DFT results

| Formula | Space group | System | Method | Result |
|---|---|---|---|---|
| NbZrGe2As2 | P4mm | - | DFT-HSE06 | bulk modulus 138 GPa |
| Ti2ZrNi4Sb4 | I-42m | +4.5% shear strain between [100] and [001] | DFT-HSE06 | mean distance to the nearest neighbour 2.497 Å; shortest distance from Zr to its first shell of neighbours 2.529 Å; longest distance from Zr to its first shell of neighbours 2.579 Å |
| Sc3Cu2Al | P4/mmm | cell parameters taken from Ti3Cu2Al | vdW-DF-cx | calculated band gap 0.00 eV |
| Y4AlGaSi4 | C2/m | - | r2SCAN-L | density of states within about 0.4 eV of the Fermi level 0.458 states/eV per atom; energy of mixing from Y2AlSi2 and Y2GaSi2 in the Immm structure 1.424 meV/atom |